Sc₅SbTe₅ (C2/m) by r²SCAN+rVV10 → real part of the dielectric function at 633 nm 9.0, optical dielectric constant (imaginary part, 633 nm) 7.1
Cs₂KBi₂Br₉ (P3̄m1) by hybrid DFT (HSE06) → calculated minimum direct energy gap 3.15 eV, calculated energy gap including spin-orbit interaction 2.24 eV, calculated smallest same-k valence-to-conduction gap with SOC 2.42 eV
C₁₂H₉MnO₃S (P2₁/m) by r²SCAN+rVV10 → Mn 3d orbital occupancy per atom 5.9, DOS-weighted average of E − E_VBM over occupied Mn 3d states -2.18 eV, H 1s orbital occupancy per atom 0.7, DOS-weighted average of E − E_VBM over occupied H 1s states -6.21 eV, C 2p orbital occupancy per atom 2.7, DOS-weighted average of E − E_VBM over occupied C 2p states -5.69 eV
Ru₅Sn₇ (I4mm) by DFT (r2SCAN) → E_form -0.08 eV atom⁻¹
MnSO4 (P-1) by r²SCAN+U → sulfur electric field gradient (V_zz) -1.28 ×10²¹ V/m², S-site field-gradient asymmetry parameter 0.80, magnitude of the S quadrupole coupling constant 2.15 MHz, highest-frequency S NQR line 1.19 MHz
Y₆AsTe₅ (C2/m) by r²SCAN+rVV10 → band center ε_5s − E_F of occupied Te states -12.77 eV, Te 5p orbital occupancy per atom 4.6, band center ε_5p − E_F of occupied Te states -4.43 eV
Mg₃₀ZnCrO₃₂ (P4/mmm) by r²SCAN+U → mean Bader charge on magnesium atoms 1.74 e, mean Bader charge on zinc atoms 1.29 e, mean Bader charge on chromium atoms 1.42 e, mean Bader charge on oxygen atoms -1.72 e
ZrVTe₄ (C2/m) by r²SCAN+rVV10 → zirconium electric field gradient (V_zz) -5.20 ×10²¹ V/m², Zr-site field-gradient asymmetry parameter 0.51, magnitude of the Zr quadrupole coupling constant 22.1 MHz, highest-frequency Zr NQR line 6.34 MHz, vanadium electric field gradient (V_zz) 3.07 ×10²¹ V/m², V-site field-gradient asymmetry parameter 0.82
Ce₅CuSn₃ (P6₃/mcm), tin-119 Mössbauer spectra by DFT (r2SCAN) → Sn IS vs. CaSnO₃ or SnO₂ 1.89 mm/s, electric quadrupole splitting at the tin nucleus 0.49 mm/s, tin electric field gradient (V_zz) -5.82 ×10²¹ V/m², Sn-site field-gradient asymmetry parameter 0.36
Ca5RhPd2 (Pbam) by DFT (r2SCAN) → Ca–Rh nearest-neighbor distance 2.75 Å, Ca–Pd nearest-neighbor distance 3.01 Å
CsPaUO6 (Imma) by r²SCAN shifted to the HSE06 gap + spin-orbit coupling → long-wavelength refractive index 1.92, ε_∞ 3.70, 589 nm refractive index 1.97, birefringence Δn at long wavelengths 0.004, birefringence at a wavelength of 589 nm 0.003, ν_d 24
La₂CuGa (Pmmn) by DFT (r2SCAN) → average Bader volume of La 24.6 Å³, average Bader volume of Cu 23.0 Å³, average Bader volume of Ga 27.3 Å³